Compound & Case & Functional & Remark & Result \\
\hline
a 5-layer stack of BN in Ab Ba Ac Cb Bc stacking & sites lettered from the bottom, anions in capitals & rev-vdW-DF2 & not checked against measurements & spacing between the facing atomic planes of layers 1 and 2 (from the bottom) 3.284 Å; spacing between the facing atomic planes of layers 2 and 3 (from the bottom) 3.259 Å; spacing between the facing atomic planes of layers 3 and 4 (from the bottom) 3.262 Å; spacing between the facing atomic planes of layers 4 and 5 (from the bottom) 3.288 Å \\
monolayer WSe₂ on bilayer MoSe₂ in the AbA CaC AbA stacking configuration & stacking sequence read from the bottom up, capital letters denote anions, lattice-matched by strain & LDA & not checked against measurements & spacing between the facing atomic planes of layers 1 and 2 (from the bottom) 3.042 Å; spacing between the facing atomic planes of layers 2 and 3 (from the bottom) 3.069 Å \\
a 4-layer stack of MoSe2 in AbA BcB CbC BaB stacking & sites lettered from the bottom, anions in capitals & optB86b-vdW & not checked against measurements & spacing between the facing atomic planes of layers 1 and 2 (from the bottom) 3.166 Å; spacing between the facing atomic planes of layers 2 and 3 (from the bottom) 3.174 Å; spacing between the facing atomic planes of layers 3 and 4 (from the bottom) 3.167 Å \\
van der Waals stack of 5 WSe₂ sheets in the order AbA, CaC, AcA, CbC, BcB & registry given bottom first, anions in caps & optB86b-vdW & not checked against measurements & spacing between the facing atomic planes of layers 1 and 2 (from the bottom) 3.200 Å; spacing between the facing atomic planes of layers 2 and 3 (from the bottom) 3.189 Å; spacing between the facing atomic planes of layers 3 and 4 (from the bottom) 3.199 Å; spacing between the facing atomic planes of layers 4 and 5 (from the bottom) 3.187 Å \\
5-layer stack of MoS2 in AbA BcB CaC AbA BaB stacking & registry given bottom first, anions in caps & optB86b-vdW & not checked against measurements & spacing between the facing atomic planes of layers 1 and 2 (from the bottom) 3.034 Å; spacing between the facing atomic planes of layers 2 and 3 (from the bottom) 3.034 Å; spacing between the facing atomic planes of layers 3 and 4 (from the bottom) 3.034 Å; spacing between the facing atomic planes of layers 4 and 5 (from the bottom) 3.059 Å \\
stack of MoS2, WS2 and WS2 (bottom to top) in AbA BaB CbC stacking & stacking sequence read from the bottom up, capital letters denote anions, lattice-matched by strain & rev-vdW-DF2 & not checked against measurements & spacing between the facing atomic planes of layers 1 and 2 (from the bottom) 3.052 Å; spacing between the facing atomic planes of layers 2 and 3 (from the bottom) 3.051 Å \\
a 5-layer stack of WS2 in AbA BcB AbA BcB CaC stacking & sites lettered from the bottom, anions in capitals & rev-vdW-DF2 & not checked against measurements & spacing between the facing atomic planes of layers 1 and 2 (from the bottom) 3.051 Å; spacing between the facing atomic planes of layers 2 and 3 (from the bottom) 3.050 Å; spacing between the facing atomic planes of layers 3 and 4 (from the bottom) 3.050 Å; spacing between the facing atomic planes of layers 4 and 5 (from the bottom) 3.051 Å \\
stack of α-In2Se3-type Ga2Se3 (fourfold side up), α-In2Se3-type Ga2Se3 (fourfold side up) and α-In2Se3-type Ga2Se3 (fourfold side down) (bottom to top) in AcBbA BaCcB CaAbC stacking & registry given bottom first, anions in caps & LDA & not checked against measurements; rough, as the gap is nearly or fully closed & spacing between the facing atomic planes of layers 1 and 2 (from the bottom) 3.090 Å; spacing between the facing atomic planes of layers 2 and 3 (from the bottom) 3.099 Å \\
stack of α-In2Se3-type In2S3 (fourfold side up), α-In2Se3-type In2S3 (fourfold side down) and α-In2Se3-type In2S3 (fourfold side down) (bottom to top) in AcBbA BaAcB AbBcA stacking & registry given bottom first, anions in caps & LDA & not checked against measurements; rough, as the gap is nearly or fully closed & spacing between the facing atomic planes of layers 1 and 2 (from the bottom) 2.877 Å; spacing between the facing atomic planes of layers 2 and 3 (from the bottom) 2.801 Å \\
4-layer stack of InSe in AbbA BaaB AbbA BaaB stacking & registry given bottom first, anions in caps & optB86b-vdW & not checked against measurements & spacing between the facing atomic planes of layers 1 and 2 (from the bottom) 3.074 Å; spacing between the facing atomic planes of layers 2 and 3 (from the bottom) 3.070 Å; spacing between the facing atomic planes of layers 3 and 4 (from the bottom) 3.074 Å \\
4-layer stack of H-MoTe2 in AbA BcB AbA BcB stacking & registry given bottom first, anions in caps & rev-vdW-DF2 & not checked against measurements & spacing between the facing atomic planes of layers 1 and 2 (from the bottom) 3.441 Å; spacing between the facing atomic planes of layers 2 and 3 (from the bottom) 3.446 Å; spacing between the facing atomic planes of layers 3 and 4 (from the bottom) 3.444 Å \\
stack of α-In2Se3 (fourfold side down), α-In2Se3 (fourfold side down) and α-In2Se3 (fourfold side up) (bottom to top) in AbBcA CbBaC AcBbA stacking & registry given bottom first, anions in caps & r2SCAN+rVV10 & not checked against measurements; rough, as the gap is nearly or fully closed & spacing between the facing atomic planes of layers 1 and 2 (from the bottom) 3.099 Å; spacing between the facing atomic planes of layers 2 and 3 (from the bottom) 3.118 Å \\
a 4-layer stack of MoSi2N4 in AbBcBbA BcCaCcB CaAbAaC AbBcBbA stacking & sites lettered from the bottom, anions in capitals & optB86b-vdW & not checked against measurements & spacing between the facing atomic planes of layers 1 and 2 (from the bottom) 2.986 Å; spacing between the facing atomic planes of layers 2 and 3 (from the bottom) 2.984 Å; spacing between the facing atomic planes of layers 3 and 4 (from the bottom) 2.986 Å \\
3-layer stack of GaS in AbbA CaaC AccA stacking & registry given bottom first, anions in caps & rev-vdW-DF2 & not checked against measurements & spacing between the facing atomic planes of layers 1 and 2 (from the bottom) 3.122 Å; spacing between the facing atomic planes of layers 2 and 3 (from the bottom) 3.152 Å \\
3-layer stack of WSi2N4 in AbBcBbA CaAbAaC AbBcBbA stacking & registry given bottom first, anions in caps & rev-vdW-DF2 & not checked against measurements & spacing between the facing atomic planes of layers 1 and 2 (from the bottom) 2.997 Å; spacing between the facing atomic planes of layers 2 and 3 (from the bottom) 2.997 Å \\